Simulation summary

formula & space group & case & functional & remark & CBM depth below vacuum [eV] \\
\hline
GeBi2Se4 & R-3m & isolated sheet, 2 layers & rVV10 & - & 5.1 \\
YCuS2 & P3m1 & (11-20) face, 5.8 Å film & vdW-DF-cx & - & 3.2 \\
Zn2Ge3O8 & - & film, in (100) orientation,, about 10 Å thick (on the ordered crystal's own axes), with Mg for the outermost Zn & r2SCAN & - & 2.1 \\
LiSbO3 & R-3c & (11-20) face, 10.4 Å film & PBEsol & - & 6.2 \\
AgNCO & P2_1/m & isolated sheet, 2 layers & rVV10 & - & 4.7 \\
MgY2F8 & C2/m & (010) face, 10.5 Å film & r2SCAN & - & 1.7 \\
Hg3S2Te & Cc & (010) face, 13.0 Å film & PBEsol & - & 4.8 \\
K2Pd3Te4 & Fmmm & (001) face, 20.2 Å film & HSE06 & - & 3.0 \\
HfPtSe2Te2 & Cm & isolated sheet, 1 layer & rVV10 & doubtful & 4.8 \\
Ti2Se3 & P2_1/m & (010) face, 7.0 Å film & r2SCAN & - & 4.8 \\
Rb2HfCl6 & - & (10-11) film, about 12 Å thick ({111} on the underlying cubic axes), with Tl for the outermost Rb & mTASK & - & 2.3 \\
Sr2OsH6 & Fm-3m & (110) face, 10.7 Å film & PBEsol & - & 2.0 \\
PtSSe & C2/m & isolated sheet, 2 layers & BEEF-vdW & - & 4.9 \\
Li2ZrF6 & P-31m & (11-20) surface, 10.0 Å film & PBEsol & - & 2.3 \\
Sr2ScO3Cl & P4/nmm & (100) face, 10.2 Å film & r2SCAN & - & 1.3 \\
layered perovskite Sr2RuO4 & I4/mmm & (100) surface, 7.7 Å film & HISS+SOC & doubtful & 3.2 \\